Computed values

r²SCAN predicts that ZrTaSiSn [P3m1, No. 156] has a formation enthalpy of -0.33 eV/atom. r²SCAN predicts that Cs4RbKAs2 [P-6m2] has a formation enthalpy of -0.43 eV/atom. HSE06 predicts that Pt<sub>3</sub>Ni<sub>3</sub>GeSi<sub>5</sub> [P4mm, No. 99] has a formation enthalpy of -0.52 eV/atom. SevenNet-0 (machine-learned potential) predicts that the scandium niobium fluoride ScNbF<sub>8</sub> [Amm2, No. 38] has a formation enthalpy of -3.25 eV/atom. LDA gives KBiSTe [R3m, No. 160] (R3m configuration, 50% heteroatomic pairs) a formation enthalpy of -0.80 eV/atom. r²SCAN gives Ga<sub>4</sub>N<sub>3</sub>P [R3m, No. 160] a formation enthalpy of -0.42 eV/atom. SCAN predicts that the hafnium platinum sulfide Hf<sub>2</sub>PtS<sub>6</sub> [R-3, No. 148] (remark: doubtful: it includes the strain energy of another functional's geometry) has a formation enthalpy of -1.30 eV/atom. r2SCAN+SOC predicts that the Mg-Cu-Ga compound Mg<sub>3</sub>Cu<sub>4</sub>Ga [I4/mmm, No. 139] has a formation enthalpy of -0.10 eV/atom. PBEsol predicts that Pb<sub>2</sub>HgSe<sub>2</sub>Cl<sub>2</sub> [C2/m, No. 12] has a formation enthalpy of -0.61 eV/atom. r2SCAN+D4 gives Al<sub>2</sub>NAs [R-3m, No. 166] (remark: doubtful: it includes the strain energy of another functional's geometry) a formation enthalpy of -0.24 eV/atom. PET-OMat-S (machine-learned potential) gives the Rh-Ni compound RhNi<sub>7</sub> [Fm-3m, No. 225] a formation enthalpy of 0.02 eV/atom. vdW-DF-cx gives the barium bismuth sulfide Ba<sub>4</sub>Bi<sub>2</sub>S [I4/mmm, No. 139] a formation enthalpy of -1.35 eV/atom.